Simulation summary

With transition-state theory on RPBE//r²SCAN+rVV10, we obtain for the etch step F2(g) → F (on a further Si and a further Si) + F (on a further Si), with the surface's Si-Si parted (the first reaction of F2 near the Ge-Si back bond of (*Si)GeF3; once the site has reacted with 2 F2; Ge in place of the reacting Si atom) on (2×1)-reconstructed Si(100) carrying one F on every dimer atom (simulation cell with a 1.18 nm² cross-section parallel to the surface) (remark: r2SCAN+rVV10 missed its lab check on barriers; another bond may react more easily; the saddle may be that of another motion) a log10 r (r in s⁻¹ per free site) from the gas phase at 1 Torr, 25 °C of -3.0, a log10 r (r in s⁻¹ per free site) from the gas phase at 1 Torr, 250 °C of -0.3 and a log10 r (r in s⁻¹ per free site) from the gas phase at 1 Torr, 600 °C of 1.3.